Simulation summary

Formula & Symmetry & Case & Method & Result \\
\hline
2H-WSe2 & P63/mmc & +2% biaxial strain in the (0001) plane & PBE+D3(BJ) & strain energy per atom 10.75 meV atom⁻¹; average in-plane normal stress (+ tensile, − compressive) 4.358 GPa \\
Sc2GaAlO6 & P-6m2 & -1.6% uniaxial strain along [0001] & SevenNet-l3i5 (machine-learned potential) & strain energy per atom 1.584 meV atom⁻¹; axial stress under uniaxial loading (tensile positive) -2.864 GPa \\
LiAlTaP3 & Ama2 & +1.5% shear strain between [001] and [010] & MACE-MPA-0 (machine-learned potential) & strain energy per atom 0.180 meV atom⁻¹; shear stress 0.186 GPa \\
MgPb4Se3Te2 & Cm & +0.75% shear strain between [100] and [010] & SevenNet-l3i5 (machine-learned potential) & strain energy per atom 0.065 meV atom⁻¹; shear stress 0.092 GPa \\
Ga2AlAs3 & Imm2 & +1.6% uniaxial strain along [010], other dimensions held & SevenNet-0 (machine-learned potential) & strain energy per atom 1.881 meV atom⁻¹; axial stress under uniaxial loading (tensile positive) 1.573 GPa \\
In2GeSiO7 & #8 & -1% uniaxial strain along [010] & GGA-PBEsol & strain energy per atom 0.399 meV atom⁻¹; axial stress under uniaxial loading (tensile positive) -1.046 GPa \\
ordered In0.5Ga0.5Se & #23 & +1.5% biaxial strain in the (001) plane, other dimensions held & r2SCAN meta-GGA & strain energy per atom 2.549 meV atom⁻¹; average in-plane normal stress (+ tensile, − compressive) 1.117 GPa \\
TiHf2C2N & #107 & -4.5% uniaxial strain along [110] & MACE-MPA-0 (machine-learned potential) & strain energy per atom 43.27 meV atom⁻¹; axial stress under uniaxial loading (tensile positive) -28.27 GPa \\
ordered Sc0.5Al0.5N & #164 & +1.5% biaxial strain in the (0001) plane, other dimensions held & PET-OMAD-S (machine-learned potential) & strain energy per atom 7.573 meV atom⁻¹; average in-plane normal stress (+ tensile, − compressive) 8.126 GPa \\
Sc2In2GaN5 & #160 & +1% biaxial strain in the (0001) plane, other dimensions held & MACE-MPA-0 (machine-learned potential) & strain energy per atom 3.177 meV atom⁻¹; average in-plane normal stress (+ tensile, − compressive) 4.212 GPa \\
TaVNbCN2 & #38 & -1.5% biaxial strain in the (010) plane & PET-OMat-S (machine-learned potential) & strain energy per atom 8.186 meV atom⁻¹; average in-plane normal stress (+ tensile, − compressive) -8.140 GPa \\
Fe3CoNi2 & P4/mmm & -1% biaxial strain in the (001) plane & MEAM (force field) & strain energy per atom 1.994 meV atom⁻¹; average in-plane normal stress (+ tensile, − compressive) -2.847 GPa \\
YNi2Si2 & #139 & +1.5% biaxial strain in the (001) plane & MACE-MPA-0 (machine-learned potential) & strain energy per atom 3.761 meV atom⁻¹; average in-plane normal stress (+ tensile, − compressive) 2.610 GPa \\
ordered MoS1.25Se0.75 & #156 & +2% biaxial strain in the (0001) plane, other dimensions held & rev-vdW-DF2 & strain energy per atom 10.69 meV atom⁻¹; average in-plane normal stress (+ tensile, − compressive) 4.584 GPa \\
calcite-type GaBO3 & R-3c & +2% biaxial strain in the (10-10) plane & r2SCAN meta-GGA & strain energy per atom 8.106 meV atom⁻¹; average in-plane normal stress (+ tensile, − compressive) 7.292 GPa \\
GeWO5 & #51 & +1.5% uniaxial strain along [100] & GGA-PBE & strain energy per atom 1.839 meV atom⁻¹; axial stress under uniaxial loading (tensile positive) 3.675 GPa \\